Compound, Symmetry, System, Method, Remark, Result
BaMgAsH, P4/nmm, -, r²SCAN, -, directional harmonic mean hole mass ⟨1/mh*⟩⁻¹ 0.630 m₀
ordered Rb₀.₅K₀.₅CO, "Cmcm, no. 63", -, r²SCAN, doubtful, directional harmonic mean hole mass ⟨1/mh*⟩⁻¹ 2.605 m₀
LaAlWO6, P312, -, r²SCAN, doubtful, directional harmonic mean hole mass ⟨1/mh*⟩⁻¹ 1.595 m₀
In₅AlAsP₅, "R3, no. 146", -, GGA-PBEsol, -, directional harmonic mean hole mass ⟨1/mh*⟩⁻¹ 0.179 m₀; In₅AlAs₆–In₅AlP₆ mixing energy (R3 endmembers as reference) 2.915 meV per atom
Ga5SbAs2Se3, Pmm2, -, r²SCAN, -, directional harmonic mean hole mass ⟨1/mh*⟩⁻¹ 0.196 m₀; G_Hill 27.65 GPa; isotropic Young's modulus in the Voigt–Reuss–Hill (VRH) scheme 69.47 GPa; Ga₅As₃Se₃–Ga₅Sb₃Se₃ mixing energy (Pmm2 endmembers as reference) 10.70 meV per atom; νH 0.256; polycrystalline P-wave velocity 4.055 km/s
Al₂InGa₃PAs₅, "R3, no. 146", -, r²SCAN, -, directional harmonic mean hole mass ⟨1/mh*⟩⁻¹ 0.218 m₀; median energy of optical excitations 4.367 eV; In₃Ga₃PAs₅–Al₃Ga₃PAs₅ mixing energy (R3 endmembers as reference) -0.304 meV per atom
K4Ta3BiO12, Im-3m, -, GGA-PBEsol, doubtful, directional harmonic mean hole mass ⟨1/mh*⟩⁻¹ 1.450 m₀
Cs₂Te₃, "Immm, no. 71", -, GGA-PBEsol, -, directional harmonic mean hole mass ⟨1/mh*⟩⁻¹ 1.236 m₀; G_Hill 9.94 GPa; isotropic Young's modulus in the Voigt–Reuss–Hill (VRH) scheme 25.19 GPa; νH 0.267; polycrystalline P-wave velocity 2.465 km/s
ordered OsSbTe₀.₇₅S₀.₂₅, "P1, no. 1", -, GGA-PBEsol, -, directional harmonic mean hole mass ⟨1/mh*⟩⁻¹ 0.701 m₀; OsSbTe–OsSbS mixing energy (P21/c endmembers as reference) 43.78 meV per atom
BiSbSeTe2, Cm, -, r2SCAN+D3(BJ), -, directional harmonic mean hole mass ⟨1/mh*⟩⁻¹ 0.139 m₀
K₂TeI₂Br₂, "Fmmm, no. 69", -, GGA-PBEsol, -, directional harmonic mean hole mass ⟨1/mh*⟩⁻¹ 1.671 m₀; G_Hill 5.07 GPa; isotropic Young's modulus in the Voigt–Reuss–Hill (VRH) scheme 13.18 GPa; maximum zone-centre vibrational frequency of the computational cell 162.8 cm⁻¹; K₂TeI₄–K₂TeBr₄ mixing energy (I4/mmm endmembers as reference) -4.372 meV per atom; νH 0.299
Rb₂InBiBrCl₅, "P1, no. 1", -, GGA-PBEsol, -, directional harmonic mean hole mass ⟨1/mh*⟩⁻¹ 0.281 m₀; Rb₂InBiCl₆–Rb₂InBiBr₆ mixing energy (R3 endmembers as reference) -0.286 meV per atom
Ba₂Sn₃PbTe₆, "Cm, no. 8", -, BLYP, -, directional harmonic mean hole mass ⟨1/mh*⟩⁻¹ 0.232 m₀
ordered SnS₁.₅Se₀.₅, "Cm, no. 8", -, rev-vdW-DF2, doubtful, directional harmonic mean hole mass ⟨1/mh*⟩⁻¹ 0.879 m₀
Sr₆Te₅Se, "C2/m, no. 12", -, r²SCAN, -, directional harmonic mean hole mass ⟨1/mh*⟩⁻¹ 0.397 m₀
Pb₂CdSeTe₂, "C2/m, no. 12", -, TM, -, directional harmonic mean hole mass ⟨1/mh*⟩⁻¹ 0.259 m₀
clinopyroxene SrCoGe₂O₆, -, -, r²SCAN, doubtful, directional harmonic mean hole mass ⟨1/mh*⟩⁻¹ 7.671 m₀
LiGaS2, I-42d, -, r²SCAN, -, directional harmonic mean hole mass ⟨1/mh*⟩⁻¹ 0.624 m₀; G_Hill 23.57 GPa; isotropic Young's modulus in the Voigt–Reuss–Hill (VRH) scheme 60.89 GPa; C11 69.35 GPa; C12 30.51 GPa; C13 43.05 GPa
ordered In₀.₈₇₅Ga₀.₁₂₅Se, "Cm, no. 8", -, N12, -, directional harmonic mean hole mass ⟨1/mh*⟩⁻¹ 0.151 m₀
Ba₂SrS₃, "Immm, no. 71", -, r²SCAN, -, directional harmonic mean hole mass ⟨1/mh*⟩⁻¹ 0.613 m₀
Ag₃AuSn₂S₄Te₂, "P1, no. 1", -, GGA-PBEsol, -, directional harmonic mean hole mass ⟨1/mh*⟩⁻¹ 0.650 m₀
CaZnTeO₅, "C2/c, no. 15", -, r²SCAN, doubtful, directional harmonic mean hole mass ⟨1/mh*⟩⁻¹ 1.987 m₀
Ta3NbN4O4, C2, -, GGA-PBEsol, -, directional harmonic mean hole mass ⟨1/mh*⟩⁻¹ 0.509 m₀; G_Hill 69.22 GPa; isotropic Young's modulus in the Voigt–Reuss–Hill (VRH) scheme 187.1 GPa; maximum zone-centre vibrational frequency of the computational cell 914.9 cm⁻¹; TaNO–NbNO mixing energy (I41md endmembers as reference) 0.190 meV per atom; νH 0.352
GeSe, R-3m, "sheet, 4 layers", LDA (VWN), -, directional harmonic mean hole mass ⟨1/mh*⟩⁻¹ 0.348 m₀
MgPSe3, R-3, "sheet, 2 layers", rVV10, -, directional harmonic mean hole mass ⟨1/mh*⟩⁻¹ 0.573 m₀
ordered Zr₀.₅Ti₀.₅S₂, "P2/m, no. 10", -, BEEF-vdW, -, directional harmonic mean hole mass ⟨1/mh*⟩⁻¹ 0.323 m₀
AgBiF₄, "P4/mmm, no. 123", -, r²SCAN, doubtful, directional harmonic mean hole mass ⟨1/mh*⟩⁻¹ 5.492 m₀
BeCdHgS3, P3m1, -, GGA-PBEsol, -, directional harmonic mean hole mass ⟨1/mh*⟩⁻¹ 0.327 m₀; G_Hill 19.95 GPa; isotropic Young's modulus in the Voigt–Reuss–Hill (VRH) scheme 54.35 GPa; C11 82.79 GPa; C12 48.23 GPa
Ga₂AlBAs₄, "Cm, no. 8", -, r²SCAN, -, directional harmonic mean hole mass ⟨1/mh*⟩⁻¹ 0.172 m₀
Tl₂TeCl₂Br₄, "C2/m, no. 12", -, GGA-PBEsol, -, directional harmonic mean hole mass ⟨1/mh*⟩⁻¹ 3.726 m₀
In₂Al₃P₃S₃, "Pmm2, no. 25", -, GGA-PBEsol, -, directional harmonic mean hole mass ⟨1/mh*⟩⁻¹ 0.947 m₀; G_Hill 23.44 GPa; isotropic Young's modulus in the Voigt–Reuss–Hill (VRH) scheme 60.29 GPa; maximum zone-centre vibrational frequency of the computational cell 447.3 cm⁻¹; νH 0.286; polycrystalline P-wave velocity 4.876 km/s
Pb5MgTeSe3S2, I4mm, -, N12, -, directional harmonic mean hole mass ⟨1/mh*⟩⁻¹ 0.163 m₀